Computed values

At the PET-OMat-S (machine-learned potential) level, Ni3Ag3Sn2 [P4mm] (remark: doubtful: it relaxed to a cell whose proportions differ from the given one's by over 8%) shows a compression modulus of 98 GPa.
According to HSE, rhombohedral TiLa2SrO6 [R-3] has a compression modulus of 109 GPa.
At the MS-PBEl level, hexagonal AuCaAs [P-6m2] (uniaxially strained by +1.2% along [1-100]) shows a volume per atom of 23.3 Å3/atom.
According to r²SCAN, orthorhombic Cu5RuWNb [Pmm2] (cell parameters taken from NbWRuCo5) has a mean distance to the closest neighbouring atom of 2.534 Å and a mean distance between the copper site and the 12 closest atoms of 2.568 Å.